DFT results

## h-BN, nitrogen-on-boron antisite defect, net spin 0 μB at charge 0 and 1 μB at charge -1
HISS results
remark: a lower electronic state was found; the same atoms are lower as another defect; such values missed their lab check
Franck–Condon shift dFC in charge state 0, from the geometry of charge state -1: 2.84 eV

## zincite (ZnO), pair made of a nitrogen substitutional on oxygen and a zinc vacancy defect, net spin 1 μB at charge +2 and 2 μB at charge +1
DD-r²SCAN results
remark: one charge is never the lowest (negative U); the same atoms are lower as another defect; it has rearranged away from the named sites; from an extrapolated curve; such values missed their lab check
Franck–Condon shift dFC in charge state +2, from the geometry of charge state +1: 2.83 eV
Franck–Condon shift dFC in charge state +1, from the geometry of charge state +2: 3.85 eV

## α-SnO [P4/nmm], vacancy of O, net spin 0 μB at charge +2 and 1 μB at charge +1
DFT (r2SCAN) results
remark: one charge is never the lowest (negative U); from an extrapolated curve; such values missed their lab check
Franck–Condon shift dFC in charge state +1, from the geometry of charge state +2: 0.54 eV
Huang–Rhys factor S for relaxation in charge state +1 from the geometry of charge state +2: 28

## α-Al₂O₃, tantalum substitutional on aluminum, net spin 1 μB at charge -3 and 0 μB at charge -4, in a metastable form at charge -4
hybrid DFT (HSE06) results
remark: one charge is never the lowest (negative U); such values missed their lab check
Franck–Condon shift dFC in charge state -3, from the geometry of charge state -4: 1.24 eV
Huang–Rhys factor S for relaxation in charge state -3 from the geometry of charge state -4: 25
1D effective phonon energy ħΩ, charge -3, -3/-4 CCD: 40 meV
Franck–Condon shift dFC in charge state -4, from the geometry of charge state -3: 1.17 eV
Huang–Rhys factor S for relaxation in charge state -4 from the geometry of charge state -3: 24
1D effective phonon energy ħΩ, charge -4, -3/-4 CCD: 39 meV

## monoclinic ZrO₂, chlorine substitutional on oxygen, on the O site with 3 Zr neighbours at a mean 2.09 Å, net spin 0 μB at charge +1 and 1 μB at charge 0
DD-r²SCAN results
remark: from an extrapolated curve; such values missed their lab check
Franck–Condon shift dFC in charge state 0, from the geometry of charge state +1: 0.67 eV
Huang–Rhys factor S for relaxation in charge state 0 from the geometry of charge state +1: 14

## zincblende AlAs [F4̄3m, no. 216], aluminum-on-arsenic antisite defect, net spin 3 μB at charge +1 and 2 μB at charge 0
HISS results
remark: such values missed their lab check
Franck–Condon shift dFC in charge state +1, from the geometry of charge state 0: 0.33 eV
Huang–Rhys factor S for relaxation in charge state +1 from the geometry of charge state 0: 13
1D effective phonon energy ħΩ, charge +1, +1/0 CCD: 24 meV
Franck–Condon shift dFC in charge state 0, from the geometry of charge state +1: 0.36 eV
Huang–Rhys factor S for relaxation in charge state 0 from the geometry of charge state +1: 13
1D effective phonon energy ħΩ, charge 0, +1/0 CCD: 26 meV

## anatase TiO₂, nitrogen substitutional on oxygen, net spin 1 μB at charge +4 and 2 μB at charge +3, in a metastable form at charge +4
HISS results
remark: it has rearranged away from the named sites; one charge is never the lowest (negative U); from an extrapolated curve; such values missed their lab check
Franck–Condon shift dFC in charge state +3, from the geometry of charge state +4: 4.49 eV

## low quartz (SiO₂), pair made of a zirconium substitutional on silicon and a zirconium substitutional on silicon, net spin 0 μB at charge 0 and 1 μB at charge -1, in a metastable form at charge 0
DD-r²SCAN results
remark: the same atoms are lower as another defect; the pair isn't bound at some charges; such values missed their lab check
Franck–Condon shift dFC in charge state 0, from the geometry of charge state -1: 2.03 eV
Huang–Rhys factor S for relaxation in charge state 0 from the geometry of charge state -1: 74
1D effective phonon energy ħΩ, charge 0, 0/-1 CCD: 24 meV
Franck–Condon shift dFC in charge state -1, from the geometry of charge state 0: 2.02 eV
Huang–Rhys factor S for relaxation in charge state -1 from the geometry of charge state 0: 57
1D effective phonon energy ħΩ, charge -1, 0/-1 CCD: 31 meV

## beta-Si₃N₄, pair made of a titanium substitutional on silicon and a nitrogen vacancy defect, on the N site with 3 Si neighbours at a mean 1.73 Å, net spin 0 μB at charge +3 and 1 μB at charge +2, in a metastable form at charge +3
hybrid DFT (HSE06) results
remark: one charge is never the lowest (negative U); such values missed their lab check
Franck–Condon shift dFC in charge state +3, from the geometry of charge state +2: 1.37 eV
Huang–Rhys factor S for relaxation in charge state +3 from the geometry of charge state +2: 42
1D effective phonon energy ħΩ, charge +3, +3/+2 CCD: 28 meV
Franck–Condon shift dFC in charge state +2, from the geometry of charge state +3: 1.07 eV
Huang–Rhys factor S for relaxation in charge state +2 from the geometry of charge state +3: 25
1D effective phonon energy ħΩ, charge +2, +3/+2 CCD: 36 meV

## hexagonal La₂O₃, chromium substitutional on lanthanum, net spin 3 μB at charge 0 and 4 μB at charge -1
HISS results
remark: such values missed their lab check
Franck–Condon shift dFC in charge state 0, from the geometry of charge state -1: 1.86 eV
Franck–Condon shift dFC in charge state -1, from the geometry of charge state 0: 2.04 eV

## zincblende InP [F4̄3m, no. 216], phosphorus interstitial, net spin 0 μB at charge +1 and 1 μB at charge 0
hybrid DFT (HSE06) results
remark: from an extrapolated curve; such values missed their lab check
Franck–Condon shift dFC in charge state 0, from the geometry of charge state +1: 0.98 eV

## InGaZnO4 [P2/m], Sn on Ga's site next to Zn on Ga's site, with its cations ordered, net spin 1 μB at charge +1 and 0 μB at charge 0
DD-r²SCAN results
remark: from an extrapolated curve; such values missed their lab check
Franck–Condon shift dFC in charge state +1, from the geometry of charge state 0: 0.95 eV
Huang–Rhys factor S for relaxation in charge state +1 from the geometry of charge state 0: 31

## cubic Y2O3 [Ia-3], Fe on Y's site, on the Y site with 6 O neighbours at a mean 2.28 Å, net spin 4 μB at charge -1 and 3 μB at charge -2, in a metastable form at charge -1
DD-r²SCAN results
remark: a lower electronic state was found; such values missed their lab check
Franck–Condon shift dFC in charge state -1, from the geometry of charge state -2: 1.41 eV
Huang–Rhys factor S for relaxation in charge state -1 from the geometry of charge state -2: 49
1D effective phonon energy ħΩ, charge -1, -1/-2 CCD: 25 meV
Franck–Condon shift dFC in charge state -2, from the geometry of charge state -1: 1.38 eV
Huang–Rhys factor S for relaxation in charge state -2 from the geometry of charge state -1: 42
1D effective phonon energy ħΩ, charge -2, -1/-2 CCD: 29 meV

## beta-Ga₂O₃, pair made of a fluorine substitutional on oxygen and a gallium vacancy defect, on the Ga site with 4 O neighbours at a mean 1.84 Å and the O site with 3 Ga neighbours at a mean 1.91 Å, net spin 1 μB at charge -1 and 0 μB at charge -2, in a metastable form at charge -2
DD-r²SCAN results
remark: such values missed their lab check
Franck–Condon shift dFC in charge state -1, from the geometry of charge state -2: 1.34 eV
Huang–Rhys factor S for relaxation in charge state -1 from the geometry of charge state -2: 32
1D effective phonon energy ħΩ, charge -1, -1/-2 CCD: 37 meV
Franck–Condon shift dFC in charge state -2, from the geometry of charge state -1: 1.38 eV
Huang–Rhys factor S for relaxation in charge state -2 from the geometry of charge state -1: 31
1D effective phonon energy ħΩ, charge -2, -1/-2 CCD: 40 meV

## monoclinic HfO₂, pair made of an oxygen vacancy defect and a hydrogen interstitial defect, on the O site with 3 Hf neighbours at a mean 2.08 Å, net spin 0 μB at charge +3 and 1 μB at charge +2
HISS results
remark: one charge is never the lowest (negative U); the pair isn't bound at some charges; such values missed their lab check
Franck–Condon shift dFC in charge state +3, from the geometry of charge state +2: 1.36 eV
Huang–Rhys factor S for relaxation in charge state +3 from the geometry of charge state +2: 45
1D effective phonon energy ħΩ, charge +3, +3/+2 CCD: 26 meV
Franck–Condon shift dFC in charge state +2, from the geometry of charge state +3: 1.35 eV
Huang–Rhys factor S for relaxation in charge state +2 from the geometry of charge state +3: 44
1D effective phonon energy ħΩ, charge +2, +3/+2 CCD: 27 meV

## rhombohedral perovskite LaAlO₃, iron substitutional on aluminum, net spin 3 μB at charge +2 and 2 μB at charge +1
DFT (r2SCAN) results
remark: the spin is unsure; such values missed their lab check
Franck–Condon shift dFC in charge state +2, from the geometry of charge state +1: 0.63 eV
Huang–Rhys factor S for relaxation in charge state +2 from the geometry of charge state +1: 12
1D effective phonon energy ħΩ, charge +2, +2/+1 CCD: 39 meV
Franck–Condon shift dFC in charge state +1, from the geometry of charge state +2: 0.67 eV
Huang–Rhys factor S for relaxation in charge state +1 from the geometry of charge state +2: 13
1D effective phonon energy ħΩ, charge +1, +2/+1 CCD: 41 meV

## zincblende GaP [F4̄3m, no. 216], vanadium substitutional on gallium, net spin 2 μB at charge 0 and 3 μB at charge -1
DFT (r2SCAN) results
remark: such values missed their lab check
Franck–Condon shift dFC in charge state 0, from the geometry of charge state -1: 0.17 eV
Huang–Rhys factor S for relaxation in charge state 0 from the geometry of charge state -1: 8.9
1D effective phonon energy ħΩ, charge 0, 0/-1 CCD: 18 meV
Franck–Condon shift dFC in charge state -1, from the geometry of charge state 0: 0.16 eV
Huang–Rhys factor S for relaxation in charge state -1 from the geometry of charge state 0: 8.4
1D effective phonon energy ħΩ, charge -1, 0/-1 CCD: 18 meV

## 4H-SiC [P63mc], Ge on Si's site next to S on C's site, on the hexagonal site of C and the hexagonal site of Si, net spin 0 μB at charge +2 and 1 μB at charge +1
HISS results
remark: the pair isn't bound at some charges; such values missed their lab check
Franck–Condon shift dFC in charge state +2, from the geometry of charge state +1: 0.78 eV
Huang–Rhys factor S for relaxation in charge state +2 from the geometry of charge state +1: 13
1D effective phonon energy ħΩ, charge +2, +2/+1 CCD: 55 meV
1D effective phonon energy ħΩ, charge +1, +2/+1 CCD: 45 meV
emission FWHM at 0 K for hole capture in charge state +1: 0.54 eV

## zinc-blende CdTe [F-43m], Os on Cd's site, net spin 1 μB at charge +1 and 2 μB at charge 0
HISS results
remark: the spin is unsure; such values missed their lab check
Franck–Condon shift dFC in charge state +1, from the geometry of charge state 0: 0.29 eV
Huang–Rhys factor S for relaxation in charge state +1 from the geometry of charge state 0: 31
1D effective phonon energy ħΩ, charge +1, +1/0 CCD: 9 meV
Franck–Condon shift dFC in charge state 0, from the geometry of charge state +1: 0.29 eV
Huang–Rhys factor S for relaxation in charge state 0 from the geometry of charge state +1: 31
1D effective phonon energy ħΩ, charge 0, +1/0 CCD: 9 meV

## diamond-cubic Ge [Fd-3m], N on Ge's site next to Sn on Ge's site, net spin 1 μB at charge 0 and 0 μB at charge -1
DFT (r2SCAN) results
remark: from an extrapolated curve; such values missed their lab check
Franck–Condon shift dFC in charge state 0, from the geometry of charge state -1: 0.49 eV

## 2H-MoS₂, chlorine substitutional on sulfur, net spin 0 μB at charge +1 and 1 μB at charge 0
hybrid DFT (HSE06) results
remark: such values missed their lab check
Franck–Condon shift dFC in charge state +1, from the geometry of charge state 0: 0.32 eV
Huang–Rhys factor S for relaxation in charge state +1 from the geometry of charge state 0: 9.8
1D effective phonon energy ħΩ, charge +1, +1/0 CCD: 32 meV
Franck–Condon shift dFC in charge state 0, from the geometry of charge state +1: 0.15 eV
Huang–Rhys factor S for relaxation in charge state 0 from the geometry of charge state +1: 7.6
1D effective phonon energy ħΩ, charge 0, +1/0 CCD: 19 meV

## zincblende Si₀.₅Ge₀.₅, pair made of a germanium vacancy defect and an oxygen interstitial defect, an ordered alloy, net spin 0 μB at charge 0 and 1 μB at charge -1, in a metastable form at charge -1
HISS results
remark: such values missed their lab check
Franck–Condon shift dFC in charge state 0, from the geometry of charge state -1: 0.17 eV
Huang–Rhys factor S for relaxation in charge state 0 from the geometry of charge state -1: 14
1D effective phonon energy ħΩ, charge 0, 0/-1 CCD: 12 meV
Franck–Condon shift dFC in charge state -1, from the geometry of charge state 0: 0.20 eV
Huang–Rhys factor S for relaxation in charge state -1 from the geometry of charge state 0: 15
1D effective phonon energy ħΩ, charge -1, 0/-1 CCD: 13 meV

## cubic GaAs, bismuth substitutional on gallium, net spin 0 μB at charge +2 and 1 μB at charge +1
HISS results
remark: such values missed their lab check
Franck–Condon shift dFC in charge state +2, from the geometry of charge state +1: 0.14 eV
Huang–Rhys factor S for relaxation in charge state +2 from the geometry of charge state +1: 6.4
1D effective phonon energy ħΩ, charge +2, +2/+1 CCD: 21 meV
Franck–Condon shift dFC in charge state +1, from the geometry of charge state +2: 0.15 eV
Huang–Rhys factor S for relaxation in charge state +1 from the geometry of charge state +2: 6.8
1D effective phonon energy ħΩ, charge +1, +2/+1 CCD: 22 meV

## sinoite (Si₂N₂O), antimony substitutional on silicon, net spin 0 μB at charge +1 and 1 μB at charge 0
DD-r²SCAN results
remark: such values missed their lab check
Franck–Condon shift dFC in charge state +1, from the geometry of charge state 0: 1.92 eV
Huang–Rhys factor S for relaxation in charge state +1 from the geometry of charge state 0: 62
1D effective phonon energy ħΩ, charge +1, +1/0 CCD: 28 meV
Franck–Condon shift dFC in charge state 0, from the geometry of charge state +1: 1.90 eV
Huang–Rhys factor S for relaxation in charge state 0 from the geometry of charge state +1: 51
1D effective phonon energy ħΩ, charge 0, +1/0 CCD: 34 meV